Calculated properties

C1 Nb1 Zr1 [P-3m1], (2+2) SL by HSE06 hybrid DFT -> density of states within about 0.4 eV of the Fermi level 0.458 states/eV per atom